First-principles data

Calculations on Ta on Hf's site next to Y on Hf's site in HfO2 (Pca21) (charge -1, spin 1/2, about C1 symmetry, nucleus: Hf with 7 O at 2.04 to 2.24 Å, 3.47 Å from the atom with the most spin) with HSE06 (remark: hardly checked against measurements for such a metal; the electron may be partly the host's own; the isotropic part lacks core polarization) yield a principal ¹⁷⁷Hf hyperfine value (smallest in size) of 9.83 MHz, a principal ¹⁷⁷Hf hyperfine value (middle in size) of 10.6 MHz and a principal ¹⁷⁷Hf hyperfine value (largest in size) of 11.0 MHz. With r2SCAN, we obtain for an extra Re atom in amorphous Ru70Ta30 (relaxed from the largest voids, mean over sites) (remark: a learned potential made the glass) a Bader charge of Re (at the easiest hop's saddle) of -0.06 e, a Bader volume of Re (at the easiest hop's saddle) of 16.1 Å³, a magnetic moment of Re (at the easiest hop's saddle) of 0 μB and a distance from Re to its nearest atom (at the easiest hop's saddle) of 2.44 Å. Calculations on vacancy-assisted palladium migration in hexagonal VN (vanadium(III) nitride) (P-6m2, No. 187) (V-site substitutional–vacancy pair, vacancy also on the V site) with r2SCAN (remark: this method missed its lab check; a structure wasn't relaxed in its final electronic state) yield an activation energy of diffusion at a fixed vacancy concentration of 2.28 eV. Calculations on the elementary step N2O* → N2* + O* on Cl-covered Mo(110) with 8.9 preadsorbed Cl atoms per nm² (lateral cell area: 1.12 nm²) with harmonic transition-state theory on optB88-vdW//rev-vdW-DF2 (remark: the same calculation in rev-vdW-DF2 missed its lab check on clean surfaces' barriers; the barrier may be far too high, as the path may not begin at the reactant's lowest pose; the layer rearranges into a higher form than its reference, and a lower one may exist) yield a log10 of the reaction probability per collision from the gas (300 °C, if the layer doesn't block it) of -0.1. Calculations on a complex of an aluminum substitutional on hafnium and a nitrogen substitutional on oxygen in ordered Hf0.5Zr0.5O2 (Pc, No. 7) (polar orthorhombic phase, Hf and Zr in alternate (001) planes, charge +3, spin 1/2, on the O site with 2 Hf and 1 Zr at a mean 2.11 Å, about C1 symmetry, nucleus: N with 2 O at 1.32 to 1.34 Å and 1 Al at 1.94 Å, part of the defect and with the most spin) with r2SCAN on HSE06 geometries yield a quadrupole coupling eQVzz/h of ¹⁴N of 4.86 MHz and a net spin on the atom (in its Voronoi cell) of 0.560 electrons. With r2SCAN with a full core hole, we obtain for an O atom (neighbours Ga at 1.85 Å (which has 5 O), Ga at 1.87 Å (4 O), In at 2.27 Å (6 O)) in amorphous 1:4:1 indium-gallium-zinc oxide (pristine, quenched model 3, 1 eV broadening, energies calibrated against the measured ZnO peak) (remark: such values missed their lab check; a learned potential made the glass) an onset of the O K-edge absorption (where the cross-section reaches 0.25 Mb) of 532.01 eV, a centroid of the O K-edge absorption (over 528 to 548 eV) of 538.64 eV, a peak energy of the O K-edge absorption (1st of 2 peaks) of 533.5 eV and a peak energy of the O K-edge absorption (2nd of 2 peaks) of 538.3 eV. With PBEsol, we obtain for the band of the antisymmetric Si-C stretch of CH3 bonded to Si (mixed with the rock of CH3 bonded to Si; skeletal bend at Si bonded to two C, Cl and N; one mode per cell) at the reacting site after the step N-H* + SiMe3Cl → N-SiMe2Cl* + CH4 on (0001) face of beta-Si3N4 carrying 6.0 NH2 sites and 6.0 NH sites per nm² (A_cell = 1.5 nm²) (remark: not checked against measurements; the product may have lower forms; rough, from few k-points) an infrared intensity (per cell, summed over both in-plane directions) of 130 km/mol. With PBEsol, we obtain for Al3Sc (Pm-3m) (L12 structure, under a constant hydrostatic tension of 2 GPa, in tension along [100], other stresses relaxed, stress and strain counted from the hydrostatic state) (remark: not checked against measurements; in r2SCAN an instability sets in before the peak) an ideal tensile strength (first peak of the true stress) of 16.5 GPa and an engineering tensile strain at the peak stress of 27.5 %. With ωB97M-V/SMD//B3LYP-D4, we obtain for the first transition state in the aqueous cleavage of the Si-Si bond of SiH(NH2)2-SiH3 (a cluster model of silicon-rich nitride) by water (3 further explicit waters, in pure water, associative path; at this point: Si-O forms and 2 H transfers) a Si-Si Wiberg bond order (bond to the leaving group) of 0.97, an intrinsic atomic orbital charge on the central Si of 1.06 e, an intrinsic atomic orbital charge on the leaving Si of 0.39 e and a Si-O Wiberg bond order (forming bond) of 0.04. With PW6B95-D3(BJ)//ωB97X-D3(BJ), we obtain for the product complex of the gas-phase abstraction Ru(MeCp)2 + O → Ru(cyclo[C(CH2)CHCHCHCH])(MeCp) + OH (triplet multiplicity) (remark: not checked against measurements) an enthalpy at 298 K relative to the separated reactants of -106.6 kJ/mol. With LAK on r2SCAN geometries, we obtain for an O atom (bonded to 3 In; 3.01 Å from the defect) at an O vacancy holding one H (charge -1; as H on metal; the missing O was bonded to 3 In; nearest metals In at 1.7 Å, In at 1.9 Å, In at 2.3 Å, Zn at 3.0 Å and In at 3.8 Å) in amorphous ternary oxide containing indium and zinc in a mole ratio of 5 to 1 (remark: such values missed their lab check; a learned potential made the glass; it may ionize in a larger cell; metals trap two of the electrons, and in HSE06 such forms are almost never as stable as charge +1) a quadrupole coupling C_Q of ¹⁷O of 3.59 MHz. Calculations on a Cl atom (in BCl2; bonded to B; one of 2 alike) of the adsorbed product of the step Si-H* + BCl3 → Si-BCl2* + HCl on H/Si0.5Ge0.5(100)-(2×1) with two H per dimer, one on each atom (adsorption density 0.82 nm⁻²) with r2SCAN+rVV10 (remark: one random arrangement of the alloy; the product may have lower forms) yield a bond length Cl-B of 1.75 Å and a height above the adsorbate-free surface's top heavy atom of 3.0 Å.